Calculated properties

Compound	System	Method	Remark	Br-Ga distance at the transition state (a bond that the reaction forms) [Å]	Ti-F distance at the transition state (a bond that the reaction forms) [Å]	Ti-Br distance at the transition state (a bond that the reaction breaks) [Å]	Lower bound on the transition state's imaginary frequency [cm-1]
F-terminated β-Ga2O3(010) (11.6 F/nm²)	ligand transfer F* + TiBr4 → Br* + TiFBr3, which hands Br to a top Ga atom (originally bonded to 3 F and 2 O), periodic surface cell, 1.37 nm² in area	r²SCAN+rVV10	the surface is metastable, as it has a lower form	2.37	3.00	2.78	14